{"formula": "CrB₃", "sg": "R3̄m", "case": "element: Cr", "xc": "r2SCAN, harmonic", "square root of the one-axis MSD of chromium atoms at 298 K calculated with the r²SCAN functional [Å]": 0.046}